First-principles data

YNiAl2 (space group P4/mmm)
functional: HSE12s
density of states within about 0.4 eV of the Fermi level: 0.505 states/eV per atom

BaLu$_2$ZnSe$_5$ (space group I4/mcm)
functional: r²SCAN+D4+SOC
remark: doubtful: it includes the strain energy of another functional's geometry
formation energy: -1.78 eV per atom

BaLaZn$_2$Si$_2$ (space group P-3m1), +1% (0001) biaxial strain
functional: DFT (PBEsol)
volume: 24.0 Å³ per atom

SrCaTe2 (space group P4/mmm)
functional: PET-OMat-S (machine-learned potential)
volume: 35.5 Å³ per atom

RbK3Na4S4 (space group #107), +3.6% shear strain between [100] and [001]
functional: r²SCAN+D4
theoretical smallest direct gap: 3.096 eV

Ta$_3$Ru$_4$Cu (space group Pmmm), +3% [001] uniaxial strain
functional: HSE06 hybrid DFT
density of states within about 0.2 eV of the Fermi level: 0.106 states/eV per atom
energy relative to the unstrained cell: 12.14 meV/atom
uniaxial stress, positive in tension: 8.642 GPa

Li3YSc2S3Te3 (space group P31m)
functional: HSE06 hybrid DFT
remark: without LO-TO splitting
highest zone-center phonon: 384 cm⁻¹

Hg$_2$SnGeAs$_4$ (space group I-42m)
functional: DFT-LDA
formation energy: 0.05 eV per atom